formula & symmetry & case & functional & remark & result \\
\hline
BiAlO3 & Pcca & - & r2SCAN & - & atomic volume 13.3 Å³/atom \\
Zr2Pd2InSb & I-42d, No. 122 & - & PET-OMAD-S (machine-learned potential) & - & atomic volume 20.9 Å³/atom \\
Sc2CS (11-20) & P6_3/mmc, No. 194 & 3.4 Å thick & r2SCAN & - & valence band maximum below the vacuum level 4.36 eV \\
La5Si3O & P63/mcm & S substituting for O, 1 in 4 & mBEEF & - & near-Fermi-level density of states (DOS, window half-width ≈ 0.4 eV) 0.540 states/eV per atom \\
BaPd2Al9 & P6/mmm, No. 191 & neutral Al-on-Pd antisite, 24-site supercell, all Δμ = 0 relative to the elemental phases & SevenNet-0 (machine-learned potential) & - & formation enthalpy 2.67 eV \\
Cs2NaVO4 (010) & P2_1/m, No. 11 & 9.2 Å thick & HSE03+SOC & - & calculated band-gap energy 4.60 eV \\
TiVO4 & Pmc2_1, No. 26 & neutral O vacancy (next to 2 Ti and 1 V), 24-site supercell, all Δμ = 0 relative to the elemental phases & PBEsol & - & formation enthalpy 4.76 eV \\
TaSn2 (010) & Fddd, No. 70 & 4.9 Å thick & LDA & - & work function 4.21 eV \\
NiBi2O6 & P4_2/mnm, No. 136 & - & PET-OMat-S (machine-learned potential) & without LO-TO splitting & highest-frequency Γ mode without LO–TO splitting 621 cm⁻¹ \\
φ-AgIn2 & I4/mcm, No. 140 & Cu substituting for Ag, 1 of 8 replaced & r2SCAN & - & near-Fermi-level density of states (DOS, window half-width ≈ 0.4 eV) 0.363 states/eV per atom \\
Ti2Si5C7 & R3m, No. 160 & N substituting for C (site 6 of 7), N doping level: 14.3% & LAK & doubtful & calculated max. energy gap near EF 0.563 eV \\
La2YScO6 & P21/c & (010) surface, 5.9 Å film & HSE06 & - & calculated band-gap energy 4.36 eV \\
WOF3 & - & V substituting for W in a sheet, 1 in 4 & HSE03 & - & near-Fermi-level density of states (DOS, window half-width ≈ 0.4 eV) 0.122 states/eV per atom; spin polarization P close to the Fermi level 3.23 %; total magnetic moment per cell 1 Bohr magnetons; maximum atom-resolved spin moment 1.476 Bohr magnetons \\
Hf4NbC2N3 & Cm, No. 8 & - & r2SCAN & - & lattice constant a 10.19 Å; lattice constant b 4.536 Å; unit-cell parameter c 7.196 Å; calculated density 12.31 g/cm3; mean nearest-neighbor separation 2.232 Å; angle between the a and c axes of the conventional cell 134.9 degrees \\
benitoite-type BaSi4O9 & - & - & r2SCAN-L & doubtful: it includes the strain energy of another functional's geometry & formation energy per atom -2.95 eV per atom \\
Ba5Au2Ga & I4/mcm & - & BEEF-vdW & - & near-Fermi-level density of states (DOS, window half-width ≈ 0.4 eV) 1.081 states/eV per atom \\
Ti5Ge3 & P6_3/mcm, No. 193 & Nb substituting for Ti (8-fold site), 1 of 20 replaced & r2SCAN & - & near-Fermi-level density of states (DOS, window half-width ≈ 0.4 eV) 0.668 states/eV per atom \\
Nb2TeS2 & Cm, No. 8 & - & r2SCAN & doubtful: it includes the strain energy of another functional's geometry & alloy formation enthalpy from the C2/m parent compounds Nb2Te3 and Nb2S3 55.58 meV atom⁻¹ \\
YCu4P2 (001) & P4_2/mnm, No. 136 & 7.5 Å thick & OFR2 & - & work function 3.80 eV \\
Ba2Bi2O2Te3 & C2/m & - & HSE06 & doubtful & CBM effective mass 0.26 mₑ \\
IrRh3 & I4/mmm, No. 139 & Mn substituting for Rh (site 1 of 2), 1 of 24 replaced & r2SCAN & doubtful & substitution energy -0.90 eV \\
MgCu2SiS2Se2 & C2, No. 5 & N substituting for S, 1 of 8 replaced & PBEsol & - & substitution energy 1.33 eV \\
hexagonal plutonium sesquioxide (0001) & - & 11.7 Å thick & r2SCAN & doubtful: it includes the strain energy of another functional's geometry & surface energy γ 0.83 J m⁻² \\
MgIn2O4 & Imma & Pb substituting for In (6-fold site), 1 in 8 & HSE06 & doubtful: it includes the strain energy of another functional's geometry & substitution energy 3.15 eV \\
Fr2Ni3Te4 (110) & Fmmm, No. 69 & 8.6 Å thick & r2SCAN+rVV10 & - & surface energy γ 0.70 J m⁻² \\
HfVS4 & P-3m1 & - & MVS & - & near-Fermi-level density of states (DOS, window half-width ≈ 0.4 eV) 0.381 states/eV per atom; spin polarization P close to the Fermi level 88.92 %; maximum atom-resolved spin moment 1.226 Bohr magnetons \\
Zr2PdAl (110) & P4/mmm, No. 123 & 10.6 Å thick & r2SCAN+D3(BJ) & - & work function 3.88 eV \\
AgSb2Te4 & R-3m, No. 166 & - & LDA (VWN) & - & calculated band-gap energy 0.00 eV \\
HfMoN2 & P-6m2 & neutral N-on-Mo antisite, 32-atom cell & PBEsol & - & near-Fermi-level density of states (DOS, window half-width ≈ 0.4 eV) 0.390 states/eV per atom \\
ordered Ga0.2Al0.8P0.4As0.6 (11-20) & R3m, No. 160 & 7.9 Å thick & r2SCAN+SOC & - & surface energy γ 0.87 J m⁻² \\
Ti2CrRh2CoAl2 & P-4m2, No. 115 & - & r2SCAN & - & lattice constant a 4.259 Å; unit-cell parameter c 6.069 Å \\
AgBSe2 & I-42d & - & r2SCAN+D3(BJ)-ATM & doubtful & directional harmonic mean hole mass ⟨1/mh*⟩⁻¹ 0.380 mₑ \\